Simulation summary

With GGA-PBE, we obtain for Ni3Ga2Sb2 in C2/m (+3% uniaxial strain along [100]) a computed band gap of 0.00 eV.
With GGA-PBE, we obtain for YInGaN3 in Imm2 (remark: doubtful) a hole mass (harmonic mean over directions) of 0.726 m_e.
Calculations on NbVN2 in Pmm2 with MACE-MPA-0 (machine-learned potential) yield a bulk modulus of 314 GPa.
With LAK, we obtain for Zr2SSe3 in C2 (remark: doubtful: it includes the strain energy of another functional's geometry) a formation energy of -1.29 eV/atom.
Calculations on Mo4Re in C2/m with GGA-PBEsol yield a shortest distance from Mo to its first shell of neighbours of 2.667 Å and a longest distance from Mo to its first shell of neighbours of 2.720 Å.
With LDA, we obtain for Hf3ZrTiN5 in Imm2 a density of states within about 0.2 eV of the Fermi level of 0.346 states/eV per atom.
Calculations on NbMo in Cmmm with GGA-PBE yield a lowest optical phonon at the zone centre (negative if imaginary) of 189.4 cm⁻¹.
Calculations on PbSn4Se5 in I4/mmm with PET-OMAD-S (machine-learned potential) yield a bulk modulus of 50 GPa.
Calculations on FeSbO4 in Cmmm (+1.2% uniaxial strain along [010]) with MACE-MPA-0 (machine-learned potential) yield a volume of 11.7 Å³/atom.
Calculations on Al3P2As in P3m1 (on the lattice of Ga3P2As) with GW (G0W0@PBE) yield a computed smallest direct gap of 3.204 eV.
With SevenNet-0+D3(BJ) (machine-learned potential), we obtain for Hf2ZrTiS8 in P2/m (-3% biaxial strain in the (001) plane, other dimensions held) an energy relative to the unstrained cell of 21.03 meV/atom and a mean in-plane stress, positive in tension of -5.729 GPa.
Calculations on In2Ga3As5 in C2 (-3.6% uniaxial strain along [100]) with SevenNet-l3i5 (machine-learned potential) yield an energy relative to the unstrained cell of 6.889 meV/atom and a uniaxial stress, positive in tension of -2.274 GPa.
With PBE+D3(BJ), we obtain for GaAlNSb in R3m (at 8 GPa) a computed band gap of 0.00 eV.
With r²SCAN, we obtain for Co4B3 in C2/c a density of states within about 0.4 eV of the Fermi level of 0.741 states/eV per atom, a spin polarisation near the Fermi level of -52.60 % and a largest spin moment on one atom of 1.155 μB.
Calculations on Ca2HfSnO6 in Amm2 with GGA-PBEsol yield a formation energy of -2.82 eV/atom.
Calculations on NbSi3C2Ge2 in Amm2 with GGA-PBEsol yield a density of states within about 0.2 eV of the Fermi level of 0.335 states/eV per atom.